Simulation summary

When NiCuAl$_2$ (P4/mmm, tetragonal) is calculated with DFT (r2SCAN), the electronic DOS in a window of about ±0.2 eV centered on the Fermi energy is 0.209 states/eV per atom and the average band velocity magnitude at E$_F$ is 9.396 10⁵ m/s.
We ran hybrid DFT (HSE06) on Fe$_2$Ni$_3$Pd$_4$ (C2/m, monoclinic) and found that its electronic DOS in a window of about ±0.2 eV centered on the Fermi energy is 0.327 states/eV per atom, its spin polarization near the Fermi level is -42.56 % and its max. atomic spin moment m$_s$ is 3.615 Bohr magnetons.
When rutile MoO2 (P42/mnm) is calculated with hybrid DFT (HSE06), the electronic DOS in a window of about ±0.2 eV centered on the Fermi energy is 0.081 states/eV per atom, the spin polarization near the Fermi level is 100 % and the max. atomic spin moment m$_s$ is 1.378 Bohr magnetons.
We ran vdW-DF2 on Ir$_4$AgCu (Amm2, orthorhombic) (-1.2% uniaxial deformation along [010]) and found that its electronic DOS in a window of about ±0.2 eV centered on the Fermi energy is 1.205 states/eV per atom.
When α-Sr$_2$VO$_4$ (I4/mmm, tetragonal) is calculated with DFT (r2SCAN), the electronic DOS in a window of about ±0.2 eV centered on the Fermi energy is 0.291 states/eV per atom, the spin polarization near the Fermi level is 97.96 % and the max. atomic spin moment m$_s$ is 0.997 Bohr magnetons.
We ran DFT (LDA) on Co$_2$NiAl$_3$ (P4/mmm, tetragonal) and found that its electronic DOS in a window of about ±0.2 eV centered on the Fermi energy is 0.573 states/eV per atom.
We ran mBEEF on B2 plutonium selenide and found that its electronic DOS in a window of about ±0.2 eV centered on the Fermi energy is 1.060 states/eV per atom, its average band velocity magnitude at E$_F$ is 1.287 10⁵ m/s, its spin polarization near the Fermi level is 100 % and its max. atomic spin moment m$_s$ is 5.776 Bohr magnetons.
We ran PBEsol+SOC on full-Heusler MnCo$_2$Al (+1.5% (001) biaxial strain) and found that its electronic DOS in a window of about ±0.2 eV centered on the Fermi energy is 0.568 states/eV per atom, its max. atomic spin moment m$_s$ is 2.618 Bohr magnetons and its largest magnitude of the atomic orbital moment μ$_L$ is 0.016 Bohr magnetons.